First-principles data

[DFT (r2SCAN)] Zr5Ge3 in #193: highest mode slope = 3.5 cm-1/GPa, highest mode Gruneisen parameter = 1.49, least Gruneisen parameter of modes from 50 cm-1 = 0.4, bulk modulus = 128 GPa
[DFT (r2SCAN)] Zn3GaRhO6 in R3m: static dielectric constant = 10.0
[r2SCAN + spin-orbit coupling] Ba4Zn3F14 in #189, p-type transport (remark: The holes are so heavy that they may hop rather than move in bands, which the calculation assumes): Seebeck coefficient at 600 K (doping 1e+18 per cm³) = 919 μV/K, Seebeck coefficient at 600 K (doping 1e+19 per cm³) = 720 μV/K, Seebeck coefficient at 600 K (doping 1e+20 per cm³) = 522 μV/K, Seebeck coefficient at 600 K (doping 1e+21 per cm³) = 319 μV/K
[DFT (r2SCAN)] CdSO4·H2O in #14: static dielectric constant = 7.0
[DFT (r2SCAN)] pyrochlore Nd2Tc2O7, at T = 600 K: cubic forces at classical thermal displacements percent of harmonic = 20, four phonon percent of heat carrying phonons scattering = 20, tunnelling percent of conductivity = 26
[DFT (r2SCAN)] Nd4N2Se3 in #15, at T = 300 K: frequency below which heat is carried (50%) = 44 cm-1, frequency below which heat is carried (90%) = 157 cm-1
[r2SCAN+U] CoAlO3 in #148: rms displacement at 298 K (Co, c) = 0.045 Å, rms displacement at 298 K (Co, perpendicular to c) = 0.044 Å, rms displacement at 298 K (Al, c) = 0.055 Å, rms displacement at 298 K (Al, perpendicular to c) = 0.053 Å, rms displacement at 298 K (O, c) = 0.059 Å, rms displacement at 298 K (O, perpendicular to c) = 0.056 Å
[HSE06 + spin-orbit coupling] B-type Sc2O3 in C2/m, holes: Seebeck coefficient at 900 K (doping 1e+18 per cm³) = 796 μV/K, Seebeck coefficient at 900 K (doping 1e+19 per cm³) = 598 μV/K, Seebeck coefficient at 900 K (doping 1e+20 per cm³) = 401 μV/K, Seebeck coefficient at 900 K (doping 1e+21 per cm³) = 217 μV/K
[DFT (r2SCAN)] Sr5V3O12F in #176: rms displacement at 298 K (Sr, c) = 0.084 Å, rms displacement at 298 K (Sr, perpendicular to c) = 0.099 Å, rms displacement at 298 K (V, c) = 0.078 Å, rms displacement at 298 K (V, perpendicular to c) = 0.078 Å, rms displacement at 298 K (O, c) = 0.114 Å, rms displacement at 298 K (O, perpendicular to c) = 0.122 Å
[r2SCAN+rVV10] SrMgSe2 in R-3m, at 600 K: lattice thermal conductivity (a) = 1.6 W/(m K), lattice thermal conductivity (b) = 1.6 W/(m K), lattice thermal conductivity (c) = 2.3 W/(m K)
[PBEsol+U] EuCrTeO6 in #163: strongest infrared line = 465 cm-1, strongest infrared line's intensity = 2264 km/mol, total infrared intensity = 6737 km/mol, highest polar longitudinal frequency = 711 cm-1
[HSE06 + spin-orbit coupling] TeSe in P1, holes: Seebeck coefficient at 900 K (doping 1e+18 per cm³) = 590 μV/K, Seebeck coefficient at 900 K (doping 1e+19 per cm³) = 468 μV/K, Seebeck coefficient at 900 K (doping 1e+20 per cm³) = 278 μV/K, Seebeck coefficient at 900 K (doping 1e+21 per cm³) = 109 μV/K